Simulation summary

When nitrogen incorporated on the arsenic sublattice next to silicon incorporated on the arsenic sublattice in GaAs (charge -1, atom: Ga with 1 N at 2.10 Å, 1 Si at 2.42 Å and 2 As at 2.54 Å, 2.1 Å from the defect) is calculated with r2SCAN ΔSCF (remark: such values missed their lab check, which had only other elements; one k-point can split like atoms by about 0.3 eV), the Ga 2p core-level shift (CLS) referenced to the ideal bulk crystal is -0.29 eV, the initial-state component of the gallium 2p XPS chemical shift, referenced to the defect-free host is -0.38 eV and the final-state contribution to the Ga 2p core-level shift relative to the perfect crystal is 0.09 eV.
When an adlayer of atomic F on Al-terminated γ-TiAl(110) (simulation cell of 1.37 nm² in the surface plane) is calculated with rev-vdW-DF2 (remark: not checked against measurements), the average formation energy per adsorbate at a coverage of 0.7 nm⁻², relative to gas-phase F2 is -4.18 eV and the average formation energy per adsorbate at a coverage of 11.0 nm⁻², relative to gas-phase F2 is -4.42 eV.
When Al(CH3CH(CH2)CH3)(Me-amd) adsorbed on Al/Ir-terminated IrAl(110) (Me-amd: N,N'-dimethylacetamidinate) is calculated with r2SCAN+rVV10//rev-vdW-DF2 (remark: the same calculation in rev-vdW-DF2 missed its lab check), the formation energy w.r.t. Al(s) + CH4(g) + NH3(g) + H2(g) is 4.08 eV.
We ran DFT-r2SCAN on tin incorporated on the gallium sublattice next to a vacancy on the oxygen sublattice in monoclinic Ga2O3 (charge +1, on the O site with 3 Ga at 1.84 to 1.94 Å and the Ga site with 4 O at 1.84 to 1.87 Å, atom: O with 2 Ga at 1.84 to 1.94 Å and 1 Sn at 2.05 Å, 2.0 Å from the defect) and found that its ground-state partial charge on oxygen from Bader analysis is -1.29 e and its Bader charge difference Δq of O (defective minus pristine crystal) is 0.01 e.
When orthorhombic RbHg2 [Imma] (structure optimized with r2SCAN, axes chosen so that c > b > a) is calculated with PBEsol + Boltzmann transport with a constant relaxation time (remark: the same calculation in r2SCAN missed its lab check on Hall coefficients for a constant mean free path), the low-field Hall coefficient R_0 for H ∥ a at T = 295 K is -5.67 ×10⁻¹⁰ m³/C, the ordinary Hall coefficient R_0 at 295 K in a weak field parallel to b (negative for electron-like carriers) is -5.18 ×10⁻¹⁰ m³/C, the R_H (ordinary, B → 0, B ∥ c, T = 295 K, negative if electron-like) is -3.08 ×10⁻¹⁰ m³/C and the direction-averaged initial slope dρ_H/dB of the ordinary Hall resistivity at 295 K (negative if electron-like) is -4.64 ×10⁻¹⁰ m³/C.
We ran DFT-r2SCAN on F on O's site next to interstitial F in InGaZnO4 [P2/m] (Ga and Zn ordered in rows, charge 0, on the O site with 2 Ga at 1.89 to 1.90 Å and 2 Zn at 1.99 to 2.34 Å) and found that its atoms-in-molecules (AIM) charge of one gallium atom 1.6 Å from the defect's center is 2.02 e, its atoms-in-molecules (AIM) charge of one zinc atom 2.3 Å from the defect's center is 1.35 e, its atoms-in-molecules (AIM) charge of one oxygen atom 2.4 Å from the defect's center is -1.30 e, its atoms-in-molecules (AIM) charge of one zinc atom 2.5 Å from the defect's center is 1.33 e, its atoms-in-molecules (AIM) charge of one oxygen atom 2.5 Å from the defect's center is -1.29 e and its atoms-in-molecules (AIM) charge of one gallium atom 2.8 Å from the defect's center is 1.95 e.
When vacancy-mediated cobalt diffusion in hexagonal V2AlC [P63/mmc] (substitutional on the Al site, paired with V_Al) is calculated with PBEsol on r2SCAN geometries (remark: the same calculation in r2SCAN missed its lab check; diffusion in real samples may be far faster), the equilibrium-vacancy diffusion activation energy with μ_Al set to bulk Al is 3.89 eV.
We ran r2SCAN-D4//ωB97X-D3(BJ) on gaseous TaH3 (name: tantalum trihydride) (remark: the singlet is spin-contaminated, so the true gap is probably about twice this) and found that its ΔE(triplet → singlet) excluding zero-point energy is 0.15 eV.
We ran DD-PBE0 on HSE06 geometries on a carbon–silicon divacancy in 4H-SiC (4H polytype, charge -1, spin 1/2, on the quasi-cubic site of C and the quasi-cubic site of Si, about Cs symmetry, nucleus: Si with 4 C at 1.80 to 1.92 Å, 4.84 Å from the atom with the most spin, mean of 2 alike) (remark: the isotropic part lacks core polarization) and found that its A_iso(²⁹Si) is 3.80 MHz and its ²⁹Si anisotropic HFCC A_aniso (A∥ = A_iso + 2A_aniso) is -0.71 MHz.
When the gas-phase dissociative ionization e⁻ + HfEtCl → HfEt⁺ (rearranged) + Cl + 2 e⁻ is calculated with ωB97M-V//ωB97X-D3(BJ) (remark: not checked against measurements; the spin-orbit correction may lower a closed shell slightly too much; spin-contaminated), the thermodynamic threshold energy at 0 K is 11.53 eV.
We ran transition-state theory on rev-vdW-DF2//r2SCAN+rVV10 on the reaction C3H7O* + H* → iPrOH at a full inhibitor layer of isopropanol (bound by iPrOH + OH* → C3H7O* + H2O; 5.0 per nm²) on amorphous HfO2 with 6.7×10¹⁴ OH/cm² (lateral cell area: 1.19 nm²) (remark: r2SCAN+rVV10 missed its lab check on layers' densities and losses; one patch of a glass that a learned potential made) and found that its k_B T² d ln k_fwd/dT at 250 °C is 0.38 eV, its log10 of the first-order rate constant of the forward reaction in s⁻¹ at 250 °C is 9.5, its log10(k_rev/s⁻¹) at 250 °C is 10.2, its E_a for desorption of the gaseous product (Arrhenius, 250 °C) is 0.72 eV and its log10 of the first-order rate constant for desorption of the gaseous product in s⁻¹ at 250 °C is 10.7.
We ran DFT-PBEsol on sphalerite-type Al0.75Sc0.25N with Ge occupying 12.5% of the cation sublattice and compensating vacancies occupying 4.17% of it (relaxed lattice parameters and positions (zero stress), one Al28Sc12Ge6N48 SQS, no configurational averaging) (remark: not checked against measurements) and found that its energy relative to the wurtzite phase is 85.8 meV per formula unit.
We ran PBEsol + Boltzmann transport with a constant mean free path on hexagonal Ba3Al5 [P63/mmc] (r2SCAN-relaxed structure) (remark: not checked against measurements) and found that its Δρ_⊥/ρ_0 (orbital, averaged over three axes, Bλ = 100 T·nm) is 3.0 %, its Δρ_⊥/ρ_0 (orbital, averaged over three axes, Bλ = 1000 T·nm) is 54 %, its longitudinal Lorentz-force magnetoresistance Δρ/ρ_0 (three-axis mean, B × mean free path = 100 T nm) is 1.5 % and its longitudinal Lorentz-force magnetoresistance Δρ/ρ_0 (three-axis mean, B × mean free path = 1000 T nm) is 20 %.
When gaseous HNiPr2 (name: diisopropylamine) is calculated with binary-encounter-Bethe (BEB) theory on Hartree-Fock orbitals with an ωB97M-V threshold (remark: not checked against measurements), the total electron-impact ionization cross section at 10 eV is 0.255 Å², the total electron-impact ionization cross section at 12 eV is 0.575 Å², the total electron-impact ionization cross section at 15 eV is 1.81 Å², the total electron-impact ionization cross section at 20 eV is 5.74 Å², the total electron-impact ionization cross section at 30 eV is 11.8 Å² and the total electron-impact ionization cross section at 50 eV is 17.1 Å².
When a SrTiO3-based perovskite alloy with 1 Al on the Ti sublattice and 1 F on the O sublattice per 4 formula units (minimum-energy configuration among those sampled, fully optimized, P4 symmetry, a ≤ b ≤ c in pseudocubic notation) is calculated with DFT-PBEsol (remark: not checked against measurements; the cell is polar, so this may be a frozen ferroelectric's response; omits the quantum motion that keeps real SrTiO3 non-polar; includes local shifts around the defects), the ionic polarization calculated from formal charges is 10.7 μC/cm2.
We ran DFT-PBEsol on the band of the symmetric N-H stretch of weakly hydrogen-bonded NH2 bonded to Si (the lower in wavenumber of 2 such; 4 modes per cell) on α-cristobalite SiO2(101) surface with 4.9 NH2/nm² (lateral cell size 1.6 nm²) (remark: one of several forms of this termination) and found that its average length of the stretching bonds is 1.033 Å.
We ran r2SCAN+rVV10 on Si2H6 adsorbed on fluorinated monoclinic ZrO2(-111), with 18.0 F per nm² (coverage 0.75 per nm², intact) (remark: not checked against measurements; the surface is metastable, as it has a lower form) and found that its electronic adsorption energy ΔE_ads, exothermic negative is -0.42 eV.
We ran transition-state theory on optB88-vdW//r2SCAN+rVV10 on the reaction O-[C3H9Si]* + MoO2Cl2 → O-MoO2Cl* + [C3H9Si]Cl at a full inhibitor layer of (diethylamino)trimethylsilane (bound by SiMe3(NEt2) + H* → SiC3H9* + C4H11N; 2.7 per nm²), less one molecule per cell, on amorphous Al2O3 with 7.2×10¹⁴ OH/cm² (in-plane cell area 1.11 nm², pressure of the gas 10 Pa) (remark: not checked against measurements; one patch of a glass that a learned potential made; the slab has a lower form; with estimated vibrations) and found that its log10 of the surface reaction rate constant relative to the adsorbed state, k in s⁻¹, T = 400 °C is 1.6.
When gaseous TaF⁻ (quartet, anion of: tantalum monofluoride) is calculated with ωB97X-D3(BJ), the zero-point vibrational energy (ZPVE) is 0.033 eV and the vibrational wavenumber in the harmonic approximation is 533 cm⁻¹.
When the gas-phase reaction GeCl4(thf) → GeCl4 + THF (thf: tetrahydrofuran) is calculated with r2SCAN-D4//PBE0-D3(BJ) (remark: not checked against measurements; a ligand is only loosely held), the BDE at 298 K is 14.3 kJ/mol.
When H interstitial in amorphous In-Ga-O (In:Ga = 1:2) (180-atom cell, configuration 6) is calculated with HSE06 (relaxed in HSE06) + transition-state theory with r2SCAN prefactors (remark: a learned potential made the glass; the activation energy is too high, to judge by measurements), the activation energy of the defect's diffusivity at charge +1, 100 to 400 °C is 1.16 eV and the log10 of the diffusion pre-exponential factor D_0 in cm²/s, charge state +1, 100 to 400 °C is -1.7.
When wurtzite AlN with La on 16.7% of the cation sites ((0001) film at -3% biaxial strain, one quasi-random Al40La8N48 cell, single domain) is calculated with DFT-PBEsol (remark: not checked against measurements), the piezoelectric stress coefficient e33 is 0.90 C/m2, the piezoelectric stress coefficient e31 is -0.77 C/m2, the piezoelectric stress coefficient e15 is -0.82 C/m2 and the piezoelectric stress constant e31,f of a clamped thin film is -1.08 C/m2.
We ran HSE06 on r2SCAN geometries on an In atom (neighbours O at 2.04, 2.08, 2.12 and 2.13 Å; nearest metal Zn at 3.07 Å; 2.02 Å from the defect) at an O vacancy (charge +1; the missing O was bonded to 3 In; nearest metals In at 2.0 Å, In at 2.0 Å, In at 2.2 Å, Zn at 3.2 Å and Zn at 3.2 Å) in In-Zn-O in the amorphous phase (In:Zn at. ratio 1:5) (remark: a learned potential made the glass; it may ionize in a larger cell; this form is never the stable one in HSE06) and found that its s-channel spin population in the atom's projector augmented-wave sphere is 0.007 electrons, its l = 1 projected spin population in the atom's PAW augmentation sphere is 0.004 electrons and its d contribution to the atomic spin moment inside the PAW sphere is 0.004 electrons.
We ran B3LYP-D4/C-PCM with no outer waters on the [PtCl3(OH)2(H2O)]⁻ anion in water (octahedral, spin multiplicity 1) (remark: a species may have a lower form) and found that its maximum harmonic vibrational wavenumber is 3751 cm⁻¹.
We ran r2SCAN+rVV10 on a surface Si atom (bonded to 3 Co, and to N of the adsorbate; 0.1 Å above the adsorbate-free surface's top heavy atom; one of 2 alike) beside intact adsorbed HfCp(NMe2)3 on bare CoSi2(111) slab whose topmost trilayer is Si–Co–Si (θ = 0.91 nm⁻²) and found that its shortest Si–Co bond length is 2.25 Å, its distance from Si to its farthest bonded Co neighbor is 2.32 Å and its length of the Si-N bond to the adsorbed species is 1.89 Å.
When chlorotrimethylsilane adsorbed on bare (110) face of molybdenum (in-plane cell area 1.12 nm², pressure of the gas 10 Pa) is calculated with transition-state theory on rev-vdW-DF2//r2SCAN+rVV10 (remark: this method missed its lab check on desorption), the log10 of the equilibrium fractional coverage by the intact molecule at 250 °C, ignoring reactions is -5.7.
We ran RPBE on Ir cluster with 4 atoms on Ru(0001) (most stable structure located, not reacted with the substrate) (remark: the same calculation in r2SCAN+rVV10 missed its lab check; a larger cell may hold a lower, longer shape) and found that its energy gain per atom on clustering of isolated adatoms (positive if clustering is favourable) is 0.35 eV, its reaction energy for cluster(N) → cluster(N−1) + isolated adatom, all adsorbed is 0.51 eV, its E_f/atom, referenced to the bulk metal is 0.75 eV, its cohesive energy per atom of the adsorbed cluster, including its bonding to the surface, vs. free atoms (positive = bound) is 5.77 eV and its energy required to break up into separate 2- and 2-atom clusters on the surface is 0.77 eV.
We ran transition-state theory on HSE06-D3(BJ)//r2SCAN+rVV10 on the reaction [C5HF6O2]* + MoCl5 → Cl* + [C5HF6O2]MoCl4 at a full inhibitor layer of hexafluoroacetylacetone (enol) (bound by Hhfac + NH2* → C5HO2F6* + NH3; 1.7 per nm²), less one molecule per cell, on a-Si3N4 with an areal density of 4.3 per nm² for NH2 and 4.3 per nm² for NH (in-plane cell area 1.16 nm², pressure of the gas 10 Pa) (remark: not checked against measurements; a higher saddle may lie on the way; its edge-sharing tetrahedra may be unusually reactive; its electronic state is in doubt; one patch of a glass that a learned potential made; other bonds change too; the slab has a lower form; with estimated vibrations) and found that its base-10 logarithm of the per-site net rate in s⁻¹ at 250 °C, assuming no competing reactions is -9.3, its base-10 logarithm of the per-site net rate in s⁻¹ at 400 °C, assuming no competing reactions is -7.1 and its base-10 logarithm of the per-site net rate in s⁻¹ at 550 °C, assuming no competing reactions is -6.0.
When the gas-phase ion-pair formation e⁻ + MoO2Cl(NEt2) → MoOCl(NEt2)⁺ + O⁻ + e⁻ is calculated with r2SCAN-D4//ωB97X-D3(BJ) (remark: not checked against measurements), the thermodynamic threshold energy at 0 K is 12.36 eV.
When CpH adsorbed on N/Ti-terminated TiN(100) is calculated with rev-vdW-DF2, the max. C-C bond length (adsorbate) is 1.50 Å.
When the conversion of adsorbed CH3N(CH)CHCN(CH2)CH3 and adsorbed oxygen into adsorbed CH3N(C)CHCN(CH2)CH3 and adsorbed OH on Co(0001) is calculated with rev-vdW-DF2 (remark: not checked against measurements), the surface reaction energy ΔE, each adsorbate in its own cell is 0.02 eV.
When a vacancy on the magnesium sublattice in MgO (charge +2, spin 2, about D4h symmetry, nucleus: O with 6 Mg at 2.06 to 2.14 Å, 2.95 Å from the atom with the most spin, mean of 8 alike) is calculated with DD-PBE0 on HSE06 geometries (remark: HSE06, which gave the structure, may spread the hole too far), the ¹⁷O isotropic hyperfine coupling constant is -0.48 MHz, the oxygen-17 anisotropic hyperfine constant b, defined by A∥ = a + 2b is -1.07 MHz, the eQV_zz/h at the ¹⁷O nucleus is -0.63 MHz and the Voronoi spin population of the atom is 0.022 electrons.